Simulation summary

formula  symmetry  functional  result  expt.
Br7 S1 Sc3  P3m1, No. 156  HSE06  calculated Eg^dir 3.65 eV; calculated energy gap including spin-orbit interaction 3.50 eV; calculated minimum direct band gap with spin-orbit coupling 3.50 eV  -
Al16 Ir7 Ti6  Fm-3m, No. 225  r2SCAN  abs. cross section per particle volume (small sphere in water, 400–700 nm) 17 μm²/μm³; abs. cross section per particle volume (small sphere in water, 700–1350 nm) 5.0 μm²/μm³  -
Ba2Ag4Sn3Sb  P-4m2  r2SCAN  bare conduction-electron plasma energy Ep 4.04 eV; minimum unscreened plasma energy over polarizations 2.72 eV; lowest bulk plasmon energy 10.79 eV; Q_LSP (−ε′/ε″) at 633 nm 0.38; opaque-surface solar absorptance α_sol 41 %; visible light transmittance of a 10 nm film 45 %  -
Co3Ir  Pnma  r2SCAN + SOC  magnetocrystalline anisotropy coefficient 3.96 MJ/m³; magnetic anisotropy energy (MAE) 0.39 meV per magnetic atom; μ₀H_K 6.5 T; κ (magnetic hardness) 1.47; theoretical limit of the magnetic energy product (BH)_max 461 kJ/m³; spin magnetization μ₀M 1.52 T  -
Al2 Ba3 Cu4  C2/m, No. 12  r2SCAN  mean Ba Bader volume 31.0 Å^3; mean Cu Bader volume 25.6 Å^3; mean Al Bader volume 19.8 Å^3  -
As1 Cr1 Se1  P213, No. 198  r2SCAN  average net Bader charge per Cr atom 1.12 e; average net Bader charge per As atom -0.42 e; average net Bader charge per Se atom -0.70 e  -
V6C3N  R3  r2SCAN  abs. cross section per particle volume (small sphere in water, 400–700 nm) 15 μm²/μm³; abs. cross section per particle volume (small sphere in water, 700–1350 nm) 3.9 μm²/μm³  -
Cu2 O3  Cmmm, No. 65  r2SCAN  enthalpy of formation -0.55 eV/atom  -
Zr6ZnIn  Pm-3  r2SCAN  Zr 4d PDOS per atom integrated over occupied states 3.2; occupied Zr 4d band center relative to the Fermi level -1.40 eV; Zn 3d PDOS per atom integrated over occupied states 9.9; occupied Zn 3d band center relative to the Fermi level -6.93 eV; In 5s PDOS per atom integrated over occupied states 1.1; occupied In 5s band center relative to the Fermi level -6.40 eV  -
CaMn2O4  P-1  HSE06  size of the largest magnetic moment inside any manganese atomic sphere 3.27 μB  CaMn2O4 (orthorhombic, Pbcm): ordered moment = 3.6 μB (for Mn, 4.2 K)
C15H14BrCuN3O2  P-1, No. 2  r2SCAN+rVV10  N 2p PDOS per atom integrated over occupied states 3.6; occupied N 2p band centre relative to the VBM -5.17 eV; H 1s PDOS per atom integrated over occupied states 0.7; occupied H 1s band centre relative to the VBM -6.06 eV; Cu 3d PDOS per atom integrated over occupied states 9.3; occupied Cu 3d band centre relative to the VBM -2.27 eV  -
Mg1 Pt2 Si2 Y1  P-3m1, No. 164  r2SCAN  C11 272 GPa; C12 129 GPa; C13 78.9 GPa; C33 156 GPa; C44 46.1 GPa; C14 6.8 GPa  -
O8 P2 Pb1 Ti1  C2/c, No. 15  r2SCAN  enthalpy of formation -2.55 eV/atom  -
F5 Pu1 Zn1  C2/c, No. 15  r2SCAN+U  volume 15.8 Å³ per atom  -
Al3 Ba1 Ge1  I4mm, No. 107  r2SCAN  bare conduction-electron plasma energy Ep 4.30 eV; minimum unscreened plasma energy over polarizations 3.17 eV; lowest bulk plasmon energy 12.43 eV; opaque-surface solar absorptance α_sol 41 %; visible light transmittance of a 10 nm film 17 %; width of the photon-energy range with hyperbolic dispersion 0.00 eV  -
Ag1 Cu1 F3  P63/mmc, No. 194  r2SCAN  electron DOS effective mass 2.8 m0; effective conduction band density of states (300 K) 1.2e+20 cm⁻³; energy distance to the next-lowest conduction band with the same spin orientation 0.00 eV; valence-band hole effective mass 7.6 m0; effective hole mass for density of states calculations 15 m0; hole effective density of states (Nv) at room temperature 1.5e+21 cm⁻³  -
Ra2LuPuO6  Fm-3m  r2SCAN  electron band mass 25.00 m0  -
C20H20Cl2CoN4O10  P-1, No. 2  r2SCAN+rVV10  C44 22.8 GPa; C55 10.6 GPa; C66 4.5 GPa; C14 2.2 GPa; C15 3.6 GPa; C16 3.1 GPa  -
Br2 C1 Er1 Y1  P3m1, No. 156  r2SCAN+rVV10  volume 23.2 Å³ per atom  -
Ga2 H2 O9 S1 Te1  P21/m, No. 11  r2SCAN+rVV10  mean Ga Bader volume 6.8 Å^3; mean H Bader volume 2.5 Å^3; mean Te Bader volume 17.0 Å^3; mean S Bader volume 3.6 Å^3; mean O Bader volume 14.2 Å^3  -
As1 Cd2 Sb3 Sn2  C2, No. 5  GW (G0W0 from HSE06)  calculated VBM–CBM gap 0.12 eV  -
Mg2Ir2Al3  C2/m  r2SCAN  PDOS(EF) of iridium 5d orbitals per eV per atom of Ir 0.41; PDOS(EF) of aluminum 3p orbitals per eV per atom of Al 0.38  -
Np2 O5 Se2 Zr2  I4/mmm, No. 139  r2SCAN  calculated VBM–CBM gap 0.93 eV  -
Co1 Ga1 Mg1 Ni1  F-43m, No. 216  r2SCAN  C11 185 GPa; C12 98.3 GPa; C44 105 GPa  -